LDA predicts that the (001) surface of TiCr2Si6 in C222 (12.7 Å film) (remark: doubtful) has a work function of 4.65 eV. PBE predicts that the Al4P2S3 (11-20) surface in P-6m2 (15.1 Å slab) has a work function of 4.93 eV.